DFT results

## monoclinic Cs₂SrZn₂Se₂S₂ [C2/m]
HSE06 results
remark: doubtful: it includes the strain energy of another functional's geometry
alloy formation enthalpy from the C2/m parent compounds Cs₂SrZn₂Se₄ and Cs₂SrZn₂S₄: -5.725 meV/atom

## Cs2SrZn2SeS3 [Cm]
optB86b-vdW results
remark: doubtful: it includes the strain energy of another functional's geometry
alloy formation enthalpy from the C2/m parent compounds Cs₂SrZn₂Se₄ and Cs₂SrZn₂S₄: -1.684 meV/atom